Calculated properties

crystal, symmetry, system, functional, remark, result
HfZrO4 (HZO), Pc, "V_O–N_O pair, polar orthorhombic phase, Hf and Zr in alternate (001) planes, charge 0, spin 1/2, on the O site with 1 Hf and 2 Zr at a mean 2.11 Å and the O site with 2 Hf and 2 Zr at a mean 2.19 Å, about C1 symmetry, nucleus: O with 2 Hf at 2.04 to 2.13 Å and 1 Zr at 2.16 Å, 3.19 Å from the atom with the most spin", r²SCAN on HSE06 geometries, in a test radical the isotropic part was over 25% off the all-electron value, Fermi contact hyperfine coupling a_iso of ¹⁷O -14.5 MHz; A_dip(¹⁷O) (A∥ = A_iso + 2A_dip) -4.15 MHz
monoclinic zirconia, -, "N_i, charge -2, spin 1/2, about C1 symmetry, nucleus: O with 4 Zr at 2.14 to 2.28 Å, 2.89 Å from the atom with the most spin", HSE06, this charge is never the stable one, Fermi contact hyperfine coupling a_iso of ¹⁷O -4.29 MHz; A_dip(¹⁷O) (A∥ = A_iso + 2A_dip) -1.62 MHz; ¹⁷O quadrupolar coupling constant CQ -0.70 MHz; asymmetry parameter of the electric-field-gradient (EFG) tensor 0.33; spin density integrated over the atom's Voronoi cell 0.008 electrons; s contribution to the site's PAW-sphere spin magnetisation 0.001 electrons
InGaZnO4 (IGZO), P2/m, "Pt_Ga, Ga and Zn ordered in rows, charge +2, spin 1/2, about C1 symmetry, nucleus: O with 1 Pt at 1.91 Å, 1 Ga at 1.93 Å and 1 Zn at 2.11 Å, 1.91 Å from the atom with the most spin", DD-PBE0 on HSE06 geometries, -, Fermi contact hyperfine coupling a_iso of ¹⁷O -33.0 MHz; A_dip(¹⁷O) (A∥ = A_iso + 2A_dip) -22.7 MHz; ¹⁷O quadrupolar coupling constant CQ 9.93 MHz; spin density integrated over the atom's Voronoi cell 0.128 electrons
m-hafnium oxide, -, "V_O–Sn_Hf pair, charge +1, spin 1/2, on the O site with 3 Hf at a mean 2.08 Å, about C1 symmetry, nucleus: O with 2 Hf at 2.04 to 2.12 Å and 1 Sn at 2.07 Å, 2.07 Å from the atom with the most spin", HSE06, this charge is never the stable one, Fermi contact hyperfine coupling a_iso of ¹⁷O -66.8 MHz; A_dip(¹⁷O) (A∥ = A_iso + 2A_dip) -13.6 MHz; ¹⁷O quadrupolar coupling constant CQ -3.65 MHz; asymmetry parameter of the electric-field-gradient (EFG) tensor 0.32; spin density integrated over the atom's Voronoi cell 0.092 electrons; s contribution to the site's PAW-sphere spin magnetisation 0.008 electrons